* HfO<sub>2</sub> (101) (tetragonal zirconia type)/Cu<sub>3</sub>Au (111) interface: r2SCAN+rVV10 (remark: this method failed a lab check: a work of adhesion's change between two substrates) work of separation 0.800 J/m², work of adhesion (at most twice the metal's surface energy) 0.804 J/m², contact angle 120 degrees
* Pbcn CaNb2O6(100) on Fm-3m CaF2(110): r2SCAN+rVV10 work of separation 1.21 J/m², shortest distance across 2.19 Å, interface dipole -1.74 eV
* fcc Cu (100)/α-Li<sub>3</sub>N (10-10), lattice match 2: r2SCAN+rVV10 (remark: this method failed a lab check: work of separation) work of separation 0.967 J/m²
* rhombohedral KYS<sub>2</sub> (0001)/cubic GaAs (111)A, lattice match 3: r2SCAN+rVV10 work of separation 0.332 J/m², shortest distance across 3.30 Å, interface dipole -1.68 eV